Computed values

Compound & Symmetry & Case & Method & Result \\
\hline
ordered Cd0.5Zn0.5Se & P3m1 & - & PBEsol & bulk modulus K 57 GPa \\
CrB-type SiSr & Cmcm & -1.2% biaxial strain in the (100) plane & PET-OMAD-S (machine-learned potential) & E_strain 2.037 meV per atom; average in-plane stress (tensile positive) -1.081 GPa \\